Simulation summary

Calculations on triclinic MoSe6ICl6 in P-1, triclinic with r²SCAN+U+rVV10 yield an effective density of states in the valence band at room temperature of 7.9e+19 per cm³, a spacing between the uppermost valence band and the next one of like spin of 0.10 eV and a splitting between the highest spin-up and highest spin-down valence states of 0.02 eV.
With r²SCAN+U, we obtain for trigonal Ca3Fe3SbSi2O14 in P321, trigonal an effective density of states in the valence band at room temperature of 5.9e+20 per cm³, a spacing between the uppermost valence band and the next one of like spin of 0.01 eV and a splitting between the highest spin-up and highest spin-down valence states of 0.16 eV.
With r²SCAN+U, we obtain for orthorhombic Na2Fe(PO4)F in Pbcn, orthorhombic an effective density of states in the valence band at room temperature of 7.9e+20 per cm³, a spacing between the uppermost valence band and the next one of like spin of 0.00 eV and a splitting between the highest spin-up and highest spin-down valence states of 1.25 eV.
Calculations on monoclinic Mn2VO3(PO4) in Cm, monoclinic with r²SCAN+U yield an effective density of states in the valence band at room temperature of 1.4e+20 per cm³, a spacing between the uppermost valence band and the next one of like spin of 0.33 eV and a splitting between the highest spin-up and highest spin-down valence states of 1.75 eV.